DFT results

an In dangling bond (backed by two P and one O) near the interface of Al2O3 on In-terminated InP(001) (0.4 Å into the InP from interface 2, the lower cation-terminated (001) face of InP against Al2O3, total charge 0, reaction: In-H + H′2 → In-H′ + HH′) was studied in r2SCAN (remark: one path at one site in one model; not checked against measurements), where its EIS − [E(neutral passivated site) + E(H2, gas)] equals 0.07 eV and its ETS − [E(neutral passivated site) + E(H2, gas)] equals 0.71 eV. Within rev-vdW-DF2, SiFI2* → SiI2* + F* on Co/Si-terminated CoSi2(110) is found to have a r(F···Si) of the scissile bond in the transition structure of 2.16 Å, a modulus of the imaginary harmonic frequency of the transition structure on a rigid slab of 149 cm⁻¹, a transition-state net Bader charge of the adsorbate of -0.51 e and a ZPE correction to the forward barrier of -0.02 eV. Within r2SCAN, a Ga atom (neighbours O at 1.82, 1.86, 1.86 and 1.90 Å; nearest metal Ga at 2.90 Å; 3.57 Å from the defect) at interstitial H (charge +1; as a hydroxyl; nearest metals In at 2.5 Å, Ga at 2.6 Å, In at 2.6 Å, Ga at 2.8 Å and In at 2.8 Å) in indium gallium oxide (amorphous, 2 In per 1 Ga) (remark: not checked against measurements; a learned potential made the glass; without the cell's charged background, about 0.2 eV higher per unit of positive charge; with the core hole its sign may differ) is found to have an initial-state Ga 1s core-level shift (CLS) from the mean Ga binding energy in the defect-free film of 0.20 eV and a Ga 1s binding energy shift without final-state effects, relative to the same atom in the absence of the defect of 0.30 eV. the gas-phase dissociative ionization e⁻ + Sn(OEt)4 → Sn(OEt)3⁺ + OEt + 2 e⁻ was studied in ωB97M-V//ωB97X-D3(BJ) (remark: not checked against measurements; a structure keeps a stray imaginary mode), where its thermochemical threshold Eth(0 K) equals 10.40 eV. Within TASK on r2SCAN geometries, the F-43m GaAs host with thallium incorporated at 1.56% of the gallium lattice positions (3.4×10²⁰ cm⁻³) (periodic charge-neutral doping, pristine r2SCAN lattice constants, SOC not included) (remark: not checked against measurements) is found to have an rms electron–defect scattering matrix element of the dopant multiplied by supercell volume Ω, for q = 0.96 Å⁻¹ at 0.43 eV from the conduction band edge of 21 eV Å³. Within rev-vdW-DF2, the band of the bend of OH bonded to Si (mixed with the bend of OH bonded to Hf and Si; one mode per cell) at the reacting site after the step Hf-O-H* + Ti(OMe)4 → Hf-O-Ti(OMe)3* + MeOH (earlier: HfCl4 binds at O-H and loses Cl as HCl, then H2O replaces the grafted group's Cl with OH, releasing HCl (three times)) on α-cristobalite SiO2(101) with 4.9 single silanols per nm² (1.6 nm² cell) (remark: not checked against measurements; the product may have lower forms) is found to have an infrared intensity per cell for polarization perpendicular to the surface of 130 km/mol. An O atom (bonded to C and Si, and to Ti of the surface; O-C 1.42 Å, O-Si 1.71 Å, O-surface Ti 2.27 Å) of intact adsorbed Si(nPr)(OMe)3 on clean TiN(100) slab (adsorbed at a surface density of 0.56 × 10¹⁴ per cm²) was studied in RPBE ΔSCF on r2SCAN+rVV10 geometries (remark: its lab check passed, but had no case like this; the hole is probably overscreened in this small cell), where its O 1s binding energy (referenced to the Fermi level, calibrated to one measured line) equals 533.40 eV. Within r2SCAN+rVV10, regular Si-O bond near the a-HfO2/a-SiO2 interface (1.3 Å into the amorphous SiO2 from interface 1, total charge 0, reaction: among the atoms of Si-O + NH3, a step that breaks Hf-O, Hf-O, Si-O, Si-N and N-H and forms Si-N and O-H) (remark: one path at one site in one model; may include a change elsewhere in the stack; not checked against measurements) is found to have an initial-state energy, EIS, with the lone neutral site and NH3 in the gas phase as the energy zero of -0.12 eV and a final-state energy on the reaction path, measured from the unreacted neutral site and isolated NH3 of 0.38 eV. H2 adsorbed on (321)-oriented molybdenum after prior adsorption of 2.4 C₅H₅ groups per nm² (slab cell with a surface area of 1.67 nm²) was studied in RPBE//rev-vdW-DF2 (remark: the same calculation in rev-vdW-DF2 missed its lab check on clean surfaces; the layer has a lower arrangement that the search missed), where its ΔE_ads (negative for stable adsorption) equals -0.20 eV. Within LAK with a full core hole on r2SCAN geometries, an O atom (neighbours Ga at 1.90 Å (which has 4 O), Ga at 1.91 Å (4 O), Ga at 1.93 Å (4 O); 2.78 Å from the defect) at an O vacancy (charge 0; the missing O was bonded to 2 Ga and 1 Zn; nearest metals Ga at 1.7 Å, Zn at 1.7 Å, Ga at 2.4 Å, Ga at 3.2 Å and Ga at 3.5 Å) in amorphous Ga-Zn oxide (Ga:Zn = 2:1) (remark: such values missed their lab check; a learned potential made the glass) is found to have a shift in the O K-edge absorption threshold with respect to the same atom without the defect of 0.01 eV and a defect-induced shift of the same atom's O K-edge absorption centroid of -0.20 eV. Within transition-state theory with Eckart tunneling on PBE0-D3(BJ)//ωB97X-D3(BJ), the protolysis of CpRh(C2H4)2 by HBr in the gas phase, giving Rh(C2H4)2Br and cyclopentadiene (remark: the same calculation in ωB97M-V missed its lab check on rates) is found to have a log₁₀ of the rate coefficient in cm³ molecule⁻¹ s⁻¹ at 100 °C in the high-pressure limit of -23.9, a log₁₀ of the rate coefficient in cm³ molecule⁻¹ s⁻¹ at 200 °C in the high-pressure limit of -21.8, a log₁₀ of the rate coefficient in cm³ molecule⁻¹ s⁻¹ at 300 °C in the high-pressure limit of -20.3 and a log₁₀ of the rate coefficient in cm³ molecule⁻¹ s⁻¹ at 400 °C in the high-pressure limit of -19.3. The etch step (*Ge)(*GeH)2Ge(OCH3) + HCl(g) → (*Ge)(*GeH)GeCl(OCH3) + *GeH2 (HCl breaking the Ge-Ge chain bond) on Ge(110), with one H on each top Ge atom (1.36 nm² cell) was studied in r2SCAN+rVV10 (remark: this method missed its lab check on barriers), where its E_act (adsorbed reactants → TS) equals 1.84 eV, its ΔE‡ measured from the separated reactants equals 1.46 eV and its reverse barrier height equals 0.98 eV.